Compound & Theory & Remark & Result \\
\hline
a-Ge–Te–Se (16 at.% Ge, 68 at.% Te and 16 at.% Se) & r2SCAN with HSE06's shift & a learned potential made the glass & index of refraction (n) for 1550 nm light 4.230 \\
a-Ge–Se–S (31 at.% Ge, 57 at.% Se and 12 at.% S) & r2SCAN with HSE06's shift & a learned potential made the glass & index of refraction (n) for 1550 nm light 2.370 \\
amorphous As33Ge27Te40 & r²SCAN & a learned potential made the glass & dielectric constant κ (static) 21.2 \\
amorphous aluminum silicon hafnium oxide (Si/(Al+Si+Hf) = 0.36, Hf/(Al+Si+Hf) = 0.16) & r²SCAN & a learned potential made the glass & dielectric constant κ (static) 7.94 \\
amorphous Ge32Te51.7S16.3 & r2SCAN+D3 & a learned potential made the glass & formation energy per atom -0.0300 eV/atom \\
a-Ge–Te–Se–S (45 at.% Ge, 8 at.% Te, 28 at.% Se and 19 at.% S) & r²SCAN & a learned potential made the glass & dielectric constant κ (static) 16.2 \\
a-Ge–Sb–Te (38 at.% Ge, 27 at.% Sb and 35 at.% Te) & r2SCAN with HSE06's shift & a learned potential made the glass & index of refraction (n) for 1550 nm light 5.328 \\
amorphous yttrium tantalum titanium oxide (Ta/(Y+Ta+Ti) = 0.33, Ti/(Y+Ta+Ti) = 0.07) & r2SCAN+rVV10 & a learned potential made the glass & mass density 6.334 g/cc; modulus of elasticity 112 GPa; mean cation coordination number 6.36; mean nearest-neighbour bond distance 2.193 Å; formation energy per atom -3.56 eV/atom \\
a-SiZrON (34.2 at.% Si, 1.8 at.% Zr, 48 at.% O and 16 at.% N) & r2SCAN with HSE06's shift & a learned potential made the glass & calculated Tauc optical gap 4.88 eV; index of refraction (n) for 633 nm light 1.624 \\
a-Ga–Ge–Te–Se (30 at.% Ga, 27 at.% Ge, 35 at.% Te and 8 at.% Se) & r2SCAN with HSE06's shift & a learned potential made the glass & index of refraction (n) for 1550 nm light 4.041 \\
amorphous Ge31Se50S19 & r²SCAN & a learned potential made the glass & dielectric constant κ (static) 6.99 \\
a-Fe–Si–B (56 at.% Fe, 14 at.% Si and 30 at.% B) & r²SCAN & a learned potential made the glass & mass density 6.517 g/cc; average atomic coordination 11.4; mean nearest-neighbour bond distance 2.388 Å; formation energy per atom -0.0310 eV/atom \\
a-Ge–As–Te (44 at.% Ge, 20 at.% As and 36 at.% Te) & r2SCAN with HSE06's shift & a learned potential made the glass & index of refraction (n) for 1550 nm light 4.519 \\
amorphous niobium tantalum oxide (Nb$_{0.51}$Ta$_{0.49}$O$_{2.5}$) & r2SCAN+rVV10 & a learned potential made the glass & mass density 5.735 g/cc; modulus of elasticity 81.6 GPa; mean cation coordination number 5.65; mean nearest-neighbour bond distance 1.959 Å; formation energy per atom -2.92 eV/atom \\
a-Ga–Te (11 at.% Ga and 89 at.% Te) & r2SCAN+rVV10 & a learned potential made the glass & mass density 5.612 g/cc; modulus of elasticity 20.0 GPa; average atomic coordination 2.50; mean nearest-neighbour bond distance 2.779 Å; formation energy per atom 0.0108 eV/atom \\
amorphous tin silicon gallium zinc oxide (Si/(Sn+Si+Ga+Zn) = 0.18, Ga/(Sn+Si+Ga+Zn) = 0.11, Zn/(Sn+Si+Ga+Zn) = 0.1) & r2SCAN with HSE06's shift & a learned potential made the glass & calculated Tauc optical gap 2.65 eV; index of refraction (n) for 633 nm light 1.946 \\
a-Ge–Sb–Se (14 at.% Ge, 9 at.% Sb and 77 at.% Se) & a learned potential & - & mass density 4.300 g/cc; number density 31.61 atoms/nm³ \\
amorphous Si46Se54 & r2SCAN with HSE06's shift & a learned potential made the glass & index of refraction (n) for 1550 nm light 2.437 \\
amorphous Ge35Si35Te30 & r2SCAN with HSE06's shift & a learned potential made the glass; this method failed a lab check: Tauc gap, between like materials & calculated Tauc optical gap 0.565 eV \\
a-Ge–Te–S (49 at.% Ge, 24 at.% Te and 27 at.% S) & r²SCAN & a learned potential made the glass & dielectric constant κ (static) 23.5 \\
a-Si–Sb–Te–Se (8 at.% Si, 9 at.% Sb, 63.1 at.% Te and 19.9 at.% Se) & a learned potential & - & mass density 5.223 g/cc; number density 28.74 atoms/nm³; average coordination number Z 2.554 \\
Mo–Ta–Si amorphous alloy (68 at.% Mo, 26 at.% Ta and 6 at.% Si) & r²SCAN & a learned potential made the glass & mass density 11.47 g/cc; average atomic coordination 12.9; mean nearest-neighbour bond distance 2.906 Å; formation energy per atom 0.149 eV/atom \\
amorphous aluminum magnesium hafnium silicon oxide (Mg/(Al+Mg+Hf+Si) = 0.27, Hf/(Al+Mg+Hf+Si) = 0.18, Si/(Al+Mg+Hf+Si) = 0.14) & r2SCAN+rVV10 & a learned potential made the glass & mass density 4.412 g/cc; modulus of elasticity 122 GPa; mean cation coordination number 4.81; mean nearest-neighbour bond distance 1.912 Å; formation energy per atom -3.22 eV/atom \\
a-Zn-In-Ga-O (cation ratio Zn:In:Ga = 35:33:32) & r2SCAN with HSE06's shift & a learned potential made the glass & index of refraction (n) for 633 nm light 2.041 \\
a-Ge–As–Se (22 at.% Ge, 40 at.% As and 38 at.% Se) & r²SCAN & a learned potential made the glass & dielectric constant κ (static) 12.3 \\
a-In-Sn-Zn-O (cation ratio In:Sn:Zn = 67:21:12) & r²SCAN & a learned potential made the glass & dielectric constant κ (static) 15.7 \\
amorphous aluminum zirconium silicon oxide (Zr/(Al+Zr+Si) = 0.12, Si/(Al+Zr+Si) = 0.1) & r2SCAN with HSE06's shift & a learned potential made the glass & calculated Tauc optical gap 5.74 eV; index of refraction (n) for 633 nm light 1.713 \\
amorphous tantalum lutetium oxide (Lu/(Ta+Lu) = 0.36) & r2SCAN with HSE06's shift & a learned potential made the glass & calculated Tauc optical gap 4.85 eV; index of refraction (n) for 633 nm light 2.029 \\
amorphous Zn71Sn29 oxide & r2SCAN+rVV10 & a learned potential made the glass & mass density 6.099 g/cc; modulus of elasticity 109 GPa; mean cation coordination number 4.75; mean nearest-neighbour bond distance 2.021 Å; formation energy per atom -1.64 eV/atom \\
amorphous silicon magnesium phosphorus oxide (Mg/(Si+Mg+P) = 0.26, P/(Si+Mg+P) = 0.06) & r2SCAN+rVV10 & a learned potential made the glass & mass density 2.504 g/cc; modulus of elasticity 75.5 GPa; mean cation coordination number 4.14; mean nearest-neighbour bond distance 1.728 Å; formation energy per atom -2.92 eV/atom \\
amorphous Sb34Ge25Te41 & r2SCAN+rVV10 & a learned potential made the glass & mass density 5.800 g/cc; modulus of elasticity 27.4 GPa; average atomic coordination 2.93; mean nearest-neighbour bond distance 2.783 Å; formation energy per atom 0.0681 eV/atom \\
a-Sb–Se–S (28 at.% Sb, 30 at.% Se and 42 at.% S) & r²SCAN & a learned potential made the glass & dielectric constant κ (static) 17.8 \\